Computed values

TlYS₂ (P3̄m1) | r2SCAN meta-GGA | E_f: -1.69 eV atom⁻¹
LiGdO₂ (P2₁/c) | r2SCAN meta-GGA | E_f: -3.07 eV atom⁻¹
Cu2SnBr6 (C2/m) | r2SCAN+rVV10 | magnetic moment: 0.00 μB/atom
NaNi2H3S2O10 (C2/m) | r2SCAN+U | volume per atom: 9.8 A^3/atom